First-principles data

[HISS] N3≡Ga• dangling bond near the SiO2/GaN polar-face interfaces, 0.7 Å into the GaN from interface 1, the Ga face, (0001), of GaN against SiO2, total charge 0, reaction: Ga• + HCl → Ga-Cl + H (remark: one path at one site in one model; the released atom ends up bonded, not free; an end point may not be fully relaxed; not checked against measurements): energy of the reaction-path end point relative to the neutral dangling bond and HCl at infinite separation = 1.22 eV